anti-Ruddlesden–Popper Ca4As2O (I4/mmm) / r2SCAN, Reuss's bound at 300 K / B_R (300 K, r2SCAN): 59 GPa
MoP3 (Pnma) / r2SCAN, Reuss's bound at 300 K / B_R (300 K, r2SCAN): 142.6 GPa